When NbTa3Si4 (Pmmm) is calculated with DFT (LDA), the density of states within about 0.2 eV of the Fermi energy is 0.417 states/eV per atom.
When a two-dimensional crystal of WReS3Se (+3% uniaxial strain in its plane, at right angles to a shortest lattice vector) is calculated with MS2, the density of states within about 0.2 eV of the Fermi energy is 0.512 states/eV per atom.
When VNBr (Cmmm) (on the lattice of TaNBr) is calculated with DFT (PBE), the density of states within about 0.2 eV of the Fermi energy is 0.472 states/eV per atom, the spin polarization near the Fermi level is 67.03 % and the maximum atom-resolved spin moment is 1.259 μB.
When Al3Ni2 (R-3m, #166) (+1% uniaxial strain along [0001]) is calculated with DFT (r2SCAN), the density of states within about 0.2 eV of the Fermi energy is 0.615 states/eV per atom.